Computed values

formula  space group  case  method  remark  result
Ta2NbSi6  C222  (001) surface, 19.7 Å film  DFT (LDA)  -  electron work function 4.4 eV
CuPt-ordered In2PAs  R3m  (11-20) surface, 8.5 Å film  HSE06@PBE  -  calculated E_g (direct) 1.653 eV
monoclinic Na6ZnGe2  C2/m, monoclinic  (010)-oriented surface, 10.4 Å slab  PBEsol+D3(BJ)  doubtful  electron work function 3.1 eV
triclinic SnGe4STe4  P1, triclinic  neutral Te-site vacancy (site 2 of 4), 30-atom simulation cell, with respect to the elemental phases  DFT (LDA)  doubtful: it includes the strain energy of another functional's geometry  formation energy E_f 3.0 eV
hexagonal CsMgCl3  P63/mmc  (11-20) surface, 7.5 Å film  DFT-PBEsol  -  electron affinity χ 1.4 eV
rhombohedral ReAg2Cl6  R-3, rhombohedral  -  HSE06@PBE  -  calculated band gap 2.3 eV
orthorhombic Li9Bi2Sb  Immm, orthorhombic  (001)-oriented surface, 21.0 Å slab  DFT-PBEsol  -  calculated band gap 0.6 eV
SnGeTeSe3  -  isolated sheet  PET-OMat-S (machine-learned potential)  -  enthalpy of formation -0.2 eV atom⁻¹
W3Mo2  Fmmm  (010) surface, 4.5 Å film  DFT-PBEsol  -  surface energy 3.2 J/m^2
orthorhombic TiMnGa2  Pmmm, orthorhombic  (110)-oriented surface, 4.4 Å slab  DFT-PBEsol  -  surface energy 1.5 J/m^2
Ge2Se3S  C2  -  r²SCAN+D3(BJ)  -  hole conductivity effective mass (directional harmonic mean) 0.480 m_e
Mo  Im-3m  (110) surface, 4.5 Å film  DFT-r2SCAN  -  mean density of states in a window of roughly ±0.2 eV centred on E_F 0.977 states/eV per atom
tetragonal Sr2CoReO6  I4/m, tetragonal  (100)-oriented surface, 11.2 Å slab  DFT-PBE  not the ground state; doubtful  IP 4.0 eV
AgAl3  P2/c  (010) surface, 11.5 Å film  DFT-PBE  -  surface energy 0.8 J/m^2
Si2GeN4  P21/m  (010) surface, 4.5 Å film  DFT-PBE  -  IP 5.9 eV
orthorhombic ordered In0.75Ga0.25P  Amm2, orthorhombic  Cd on the In site (site 2 of 2), sublattice concentration 1/12  DFT-r2SCAN  doubtful: it includes the strain energy of another functional's geometry  substitutional energy 1.2 eV
orthorhombic SnGe2SiO8  Cmm2, orthorhombic  neutral Sn antisite on the Ge site (site 2 of 2), 24 atoms per supercell  PBE0@PBE  -  calculated largest energy gap near the Fermi level 4.669 eV; calculated HOMO-LUMO energy gap ΔE_HL 4.669 eV
orthorhombic Ta2NbCN2  Amm2, orthorhombic  (010)-oriented surface, 9.2 Å slab  DFT-PBE  -  calculated band gap 0.0 eV
hexagonal AlCu  P6_3/mmc, hexagonal  -  DFT-PBE  -  mean density of states in a window of roughly ±0.4 eV centred on E_F 0.251 states/eV per atom
CdI2-type FeBr2  -  isolated sheet, number of layers: 4  DFT (LDA)  -  mean density of states in a window of roughly ±0.2 eV centred on E_F 1.265 states/eV per atom; spin polarisation in the vicinity of the Fermi level -100 %; maximum local spin moment 3.328 μB
rhombohedral GeS  R3m, rhombohedral  (11-20)-oriented surface, 11.3 Å slab  DFT-PBEsol  doubtful: the cells may differ in a second way, such as a distortion that only some of them made, so their differences needn't come from the stated change  surface energy 0.3 J/m^2
beta-Ge3N4  P6_3/m, hexagonal  (0001)-oriented surface, 7.8 Å slab  DFT-PBE  -  surface energy 1.9 J/m^2
trigonal Au5CuSn6  P-3m1, trigonal  (10-10)-oriented surface, 11.4 Å slab  optB88-vdW  -  calculated band gap 0.0 eV
NaLi3Nb4O12  R3  -  rSCAN  doubtful: it includes the strain energy of another functional's geometry  enthalpy of formation -2.8 eV atom⁻¹
1T-TiSe2  P-3m1  In substituting for Ti, 1 in 9  PET-OMat-S (machine-learned potential)  doubtful: it includes the strain energy of another functional's geometry  substitutional energy 2.9 eV
LiFeSTe  P3m1  -  DFT-PBEsol  -  mean density of states in a window of roughly ±0.4 eV centred on E_F 0.659 states/eV per atom
Ti3MoSi2C6  C2  (100) surface, 9.7 Å film  DFT-r2SCAN  -  electron work function 3.9 eV
hexagonal Li3P  P63/mmc  (11-20) surface, 8.5 Å film  DFT-PBE  -  surface energy 0.7 J/m^2
cubic Li  Im-3m, cubic  (110)-oriented surface, 4.9 Å slab  DFT-PBE  -  mean density of states in a window of roughly ±0.2 eV centred on E_F 0.514 states/eV per atom
trigonal ordered Sn0.25Si0.75C  P3m1, trigonal  (11-20)-oriented surface, 8.0 Å slab  DFT-HSE06  -  calculated band gap 1.3 eV
trigonal ordered W0.5Mo0.5Al5  P312, trigonal  Ga on the Al site (site 2 of 5), sublattice concentration 1/30  DFT-PBE  doubtful: it includes the strain energy of another functional's geometry  substitutional energy 0.4 eV
KLaTi2O6  I-42m  (100) surface, 11.1 Å film  DFT-PBE  -  IP 5.9 eV